First-principles data

Within r2SCAN meta-GGA, a (100)-oriented ABW-type LiZnPO₄·H₂O surface (top layer H (out of H2O), then OH (out of H2O), O, Zn and PO) is found to have a surface energy of 0.64 J/m². Within HSE06 hybrid DFT, the point defect Vac_S in As₂Se₂S (#12) (remark: further charges may be stable; From another starting structure this defect rearranged the whole cell, so a lower form exists, its energies are upper limits, and its levels may be wrong) is found to have a transition level above valence band (+2/0) of 0.54 eV and a transition level below conduction band (+2/0) of 0.57 eV. Within r2SCAN+rVV10, a (001)-oriented Y₃GaS surface (#63) (top layer half a layer of YGa, then Y) is found to have a work function of 3.36 eV. The (Vac_O + S_O) complex in α-quartz SiO₂ was studied in r2SCAN meta-GGA, where its binding energy (positive if they attract) (S_O(0) + v_O(0) → S_O–v_O(0)) equals 0.43 eV and its binding energy (positive if they attract) (S_O(0) + v_O(-1) → S_O–v_O(-1)) equals 0.62 eV. a (101̄2)-oriented CaMg₂N₂ surface (#164) (top layer half a layer of Ca, then Mg, from the bulk band edges) was studied in r2SCAN meta-GGA, where its electron affinity equals -0.06 eV. The point defect Biᵢ in tellurobismuthite (Bi₂Te₃) (in the growth that favours it most) was studied in r2SCAN+rVV10 with HSE06 band edges (remark: further charges may be stable), where its formation energy with Fermi level at valence band top (charge +3) equals -0.19 eV and its formation energy with Fermi level at valence band top (charge +1) equals 1.28 eV. Within r2SCAN meta-GGA, Al and Au on each other's sites in TiAuAl (P63/mmc) (charge: 0) is found to have an energy to exchange two nearby atoms of 0.74 eV. The point defect Vac_Ga in GaN (in the growth that favours it most) was studied in r2SCAN with HSE06 band edges, where its formation energy with Fermi level at valence band top (charge +3) equals 5.22 eV, its formation energy with Fermi level at valence band top (charge +2) equals 6.02 eV, its formation energy with Fermi level at valence band top (charge 0) equals 7.17 eV, its formation energy with Fermi level at valence band top (charge -1) equals 8.70 eV, its formation energy with Fermi level at valence band top (charge -2) equals 10.58 eV and its formation energy with Fermi level at valence band top (charge -3) equals 12.93 eV.